Calculated properties

At the r²SCAN+rVV10//rev-vdW-DF2 level, the decomposition of surface-bound Rh(CH2CHCH2)(CO)2 to surface-bound Rh(CH2CHCH)(CO)2 and H on Rh(211) with 7.5 coadsorbed O atoms per nm² (1.07 nm² cell) (remark: the same calculation in rev-vdW-DF2 missed its lab check on clean surfaces' barriers; the layer rearranges into a higher form than its reference, and a lower one may exist; the slab's lower magnetic state isn't used) shows an activation energy (Ea) relative to the adsorbed reactant state of 0.61 eV and an apparent activation energy relative to the gas-phase reactant of -2.39 eV.
At the RPBE//rev-vdW-DF2 level, the cleavage reaction H2O2(a) → 2 OH(a) on the CO-covered Ir(111) facet (7.8 CO per square nanometre) (1.03 nm² cell) (remark: the layer rearranges into a higher form than its reference, and a lower one may exist; the reactant is unbound in this method, so this means little) shows an activation energy (Ea) relative to the adsorbed reactant state of 0.19 eV.